DFT results

Sr2La3Si7 (P-62m) | r2SCAN meta-GGA | strontium 4d density of states at the Fermi energy per eV per strontium atom: 0.36 | lanthanum 5d density of states at the Fermi energy per eV per lanthanum atom: 0.50 | lanthanum 4f density of states at the Fermi energy per eV per lanthanum atom: 0.086 | silicon 3p density of states at the Fermi energy per eV per silicon atom: 0.16
Sr2AgGe (Fm-3m) | r2SCAN meta-GGA | strontium 4d density of states at the Fermi energy per eV per strontium atom: 0.47 | silver 4d density of states at the Fermi energy per eV per silver atom: 0.049 | germanium 4s density of states at the Fermi energy per eV per germanium atom: 0.017 | germanium 4p density of states at the Fermi energy per eV per germanium atom: 1.12
HfNi4Zn (F-43m) | r2SCAN meta-GGA | hafnium 5d density of states at the Fermi energy per eV per hafnium atom: 0.41 | nickel 3d density of states at the Fermi energy per eV per nickel atom: 0.73 | zinc 3d density of states at the Fermi energy per eV per zinc atom: 0.009
CeVAsO (P4/nmm) | r2SCAN meta-GGA | cerium 5d density of states at the Fermi energy per eV per cerium atom: 0.10 | cerium 4f density of states at the Fermi energy per eV per cerium atom: 1.46 | vanadium 3d density of states at the Fermi energy per eV per vanadium atom: 0.55 | arsenic 4s density of states at the Fermi energy per eV per arsenic atom: 0.002 | arsenic 4p density of states at the Fermi energy per eV per arsenic atom: 0.049 | oxygen 2p density of states at the Fermi energy per eV per oxygen atom: 0.039
BaPdSi (P2_13) | r2SCAN meta-GGA | barium 5d density of states at the Fermi energy per eV per barium atom: 0.22 | palladium 4d density of states at the Fermi energy per eV per palladium atom: 0.097 | silicon 3p density of states at the Fermi energy per eV per silicon atom: 0.28
Mg3AgZn2 (Cmmm) | r2SCAN meta-GGA | silver 4d density of states at the Fermi energy per eV per silver atom: 0.024 | zinc 3d density of states at the Fermi energy per eV per zinc atom: 0.004
YPtCu (P-6m2) | r2SCAN meta-GGA | yttrium 4d density of states at the Fermi energy per eV per yttrium atom: 0.80 | platinum 5d density of states at the Fermi energy per eV per platinum atom: 0.21 | copper 3d density of states at the Fermi energy per eV per copper atom: 0.11
La3Zn2Ga (P4/mmm) | r2SCAN meta-GGA | lanthanum 5d density of states at the Fermi energy per eV per lanthanum atom: 1.22 | lanthanum 4f density of states at the Fermi energy per eV per lanthanum atom: 0.15 | zinc 3d density of states at the Fermi energy per eV per zinc atom: 0.017 | gallium 4s density of states at the Fermi energy per eV per gallium atom: 0.044 | gallium 4p density of states at the Fermi energy per eV per gallium atom: 0.66